First-principles data

PBEsol run on orthorhombic ordered HfSn0.5Si0.5O4 in #35 finished: cell volume per atom = 11.1 Å3/atom